DFT results

Crystal & System & Theory & Remark & ¹¹⁵In quadrupolar coupling constant C_Q [MHz] & EFG asymmetry parameter η \\
\hline
reduced-density amorphous InGaZnO$_4$ (ρ = 4.75 g cm⁻³) & In atom (bonded to 5 O; 3.56 Å from the defect) at interstitial H (charge -1; as H on metal; nearest metals Ga at 1.6 Å, Zn at 2.4 Å, Ga at 3.3 Å, Zn at 3.4 Å and Zn at 3.5 Å) & r²SCAN & such values missed their lab check, which had only other elements; a learned potential made the glass; usually not the lowest form at this charge & 339 & 0.28 \\